Computed values

Q: What does HSE06 give for rhombohedral Al5GaInP7 [R3m] (+2% biaxial strain in the (0001) plane)?
A: The electron effective mass is 0.34 electron masses.

Task: estimate the PBEsol result for tetragonal K2CsAsO4 [I-42m].
Answer: formation energy -1.75 eV per atom

Q: What does optB88-vdW give for tetragonal CoTi2Si2 [P4/mbm]?
A: The volume is 13.8 Å³ per atom.

Task: estimate the PET-OMAD-S (machine-learned potential) result for trigonal NbZr2Hf3N6 [P3m1].
Answer: bulk modulus 248 GPa

Task: estimate the HSE06 result for Cs2ThI6 [Fm-3m].
Answer: electron effective mass 0.98 electron masses

Q: What does HSE06 give for cubic Cs2SiH6 [Fm-3m] (+1% uniaxial strain along [001])?
A: The calculated smallest direct gap is 3.760 eV, the energy relative to the unstrained cell is 0.083 meV/atom and the uniaxial stress, positive in tension is 0.205 GPa.

Task: estimate the r2SCAN result for cubic Sn8Pt3Pd [Pm-3m].
Answer: lattice constant a 6.494 Å, density 9.953 g/cm³ and mean distance to the nearest neighbour 2.811 Å

Task: estimate the SevenNet-0+D3(BJ) (machine-learned potential) result for monoclinic Al2Ca2SiGeO8F2 [C2].
Answer: formation energy -3.04 eV per atom

Q: What does r2SCAN give for HfTiCoIn [P4mm] (-1% uniaxial strain along [110])?
A: The density of states within about 0.2 eV of the Fermi level is 0.796 states/eV per atom, the mean Fermi velocity is 2.657 10⁵ m/s, the spin polarisation near the Fermi level is 5.02 % and the largest spin moment on one atom is 1.230 μB.

Q: What does MACE-MPA-0 (machine-learned potential) give for tetragonal ordered CdSe0.8Te0.2 [I4/mmm]?
A: The lowest optical phonon at the zone centre (negative if imaginary) is 24.80 cm⁻¹.

Q: What does PBEsol give for monoclinic Ti2ZrHfO8 [Cm] (-2.4% biaxial strain in the (001) plane)?
A: The hole mass (harmonic mean over directions) is 1.782 m_e, the energy relative to the unstrained cell is 9.554 meV/atom and the mean in-plane stress, positive in tension is -4.123 GPa.

Task: estimate the PBEsol result for tetragonal Pd5Co4 [I4/mmm].
Answer: volume 12.9 Å³ per atom